Calculated properties

Within HSE, Rh4Fe (No. 87) (remark: not the ground state) is found to have a density of states within about 0.2 eV of the Fermi level of 0.654 states/eV per atom, a spin polarisation near the Fermi level of 12.21 % and a largest spin moment on one atom of 3.719 μB.
Within DD-r²SCANH, CdZn3S3Te (No. 156) (uniaxial ε_[1-100] = +1.5%, ε⊥ = 0) is found to have a computed band gap of 1.53 eV.
Within GW (G0W0@PBEsol), YTl2BiSe3S (No. 6) is found to have a computed band gap of 1.10 eV.
Ba2Sb2O5 (P21/c) was studied in HSE, where its mean distance from the Sb site to its 4 nearest neighbours equals 2.127 Å.
Within rSCAN, Sc3RbCu2O6 (No. 12) (remark: doubtful) is found to have a hole mass (harmonic mean over directions) of 2.311 m_e.
Within r²SCAN, HfTiNb2Ge2 (No. 107) is found to have a lattice constant a of 3.813 Å, a lattice constant c of 14.55 Å, a density of 8.748 g/cm³ and a mean distance to the nearest neighbour of 2.692 Å.
Within AFQMC, GaB2As3 (Imm2) is found to have a cohesive energy of 4.088 eV/atom.
LaCuO3 (No. 167) was studied in PBEsol+DMFT, where its computed band gap equals 0.00 eV.
Ti2NbSn (No. 63) was studied in r²SCAN, where its density equals 7.097 g/cm³, its mean distance to the nearest neighbour equals 2.776 Å, its lattice constant a equals 6.234 Å, its lattice constant b equals 9.728 Å, its lattice constant c equals 4.744 Å and its mean distance from the Nb site to its 14 nearest neighbours equals 3.036 Å.
Within GGA-PBEsol, Nb8Ag (No. 139) is found to have a bulk modulus of 179 GPa.
ZrAgGa (No. 187) was studied in GGA-PBEsol, where its computed band gap equals 0.00 eV.
Within GGA-PBEsol, Ca3Mg2Al (P4/mmm) is found to have a lowest optical phonon at the zone centre (negative if imaginary) of 90.64 cm⁻¹.
Within TPSS, rock-salt BaO (Fm-3m) is found to have a computed band gap of 2.09 eV. As measured, it has a band gap of 4.2 eV (single crystal).
B5P2AsBi2 (No. 5) (external pressure of 5 GPa) was studied in GGA-PBEsol, where its lowest optical phonon at the zone centre (negative if imaginary) equals 119.6 cm⁻¹, its mean electronic relative permittivity equals 12.57 and its long-wavelength refractive index (mean over directions) equals 3.545.
Hf3Ru2Pt (P4/mmm) was studied in r²SCAN, where its formation energy equals -0.88 eV/atom.
Nb2Ge (No. 129) was studied in HSE, where its computed band gap equals 0.00 eV. Experimentally, Nb2Ge (phase not stated) has a band gap of 0 eV (a metal, no gap).
Sr2CdSb2 (Cmc21) (+1% uniaxial strain along [001]) was studied in PET-MAD-S 1.6 (machine-learned potential) (remark: without LO-TO splitting), where its highest zone-center phonon frequency equals 157 cm-1.
KAgSnF6 (No. 149) was studied in mTASK, where its computed smallest direct gap equals 4.755 eV.
GaNbO4 (No. 12) (under biaxial strain of +0.75% in the (001) plane) was studied in HSE, where its computed band gap equals 5.10 eV.
AlGaSe4 (P1) was studied in optB86b-vdW (remark: doubtful: it includes the strain energy of another functional's geometry), where its energy of mixing from GaSe2 and AlSe2 in the P-1 structure equals 1.335 meV/atom.
Within r²SCAN, CaPtPb2O6 (No. 65) (+3% uniaxial strain parallel to [100]) (remark: doubtful: the average over energy may be far from the value at the Fermi level itself, and can even change the other way) is found to have a density of states within about 0.2 eV of the Fermi level of 0.171 states/eV per atom.
Within PET-OMat-S (machine-learned potential), Sr2Au3Sn (R-3m) is found to have a shear modulus (Hill average) of 18.10 GPa, a Young's modulus (Hill average) of 48.58 GPa, an elastic constant C11 of 67.20 GPa, an elastic constant C12 of 31.04 GPa, an elastic constant C13 of 46.13 GPa and an elastic constant C33 of 100.2 GPa.
Within PET-MAD-S 1.6 (machine-learned potential), AgZn4 (C2/m) (remark: without LO-TO splitting) is found to have a highest zone-center phonon frequency of 177 cm-1.
FeMnO3 (No. 148) was studied in r²SCAN, where its volume equals 9.8 Å³/atom.